Computed values

K2ZnTe2 (Ibam) by DFT (r2SCAN) => ρ 3.71 g/cm3, energy relative to the most stable decomposition products -51 meV/atom, E_coh 2.59 eV/atom
ScNbRu2 (Fm-3m) by DFT (r2SCAN) => ρ 8.87 g/cm3, energy relative to the most stable decomposition products -45 meV/atom, E_coh 6.36 eV/atom, DOS at the Fermi level 0.13 per eV per atom
rock-salt YS by r2SCAN+rVV10 => ρ 4.80 g/cm3, E_coh 6.01 eV/atom, DOS at the Fermi level 0.443 per eV per atom [experiment: density 4.95 g/cm³]
Ir2ZnB2 (I4/mmm) by DFT (r2SCAN) => ρ 14.10 g/cm3, energy relative to the most stable decomposition products -78 meV/atom, E_coh 5.97 eV/atom, DOS at the Fermi level 0.13 per eV per atom
Ga(IO3)3 (P6_3) by DFT (r2SCAN) => ρ 5.15 g/cm3, energy relative to the most stable decomposition products -42 meV/atom, E_coh 3.10 eV/atom
ZrPdZn (P6_3/mmc) by DFT (r2SCAN) => ρ 8.76 g/cm3, energy relative to the most stable decomposition products -3 meV/atom, E_coh 4.35 eV/atom, DOS at the Fermi level 0.64 per eV per atom
RbAg3Al2 (Cmcm) by DFT (r2SCAN) => ρ 5.58 g/cm3, energy relative to the most stable decomposition products -22 meV/atom, E_coh 2.85 eV/atom, DOS at the Fermi level 0.27 per eV per atom
Ho2Mo2C3 (C2/m) by DFT (r2SCAN) => ρ 9.07 g/cm3, energy relative to the most stable decomposition products -58 meV/atom, DOS at the Fermi level 0.22 per eV per atom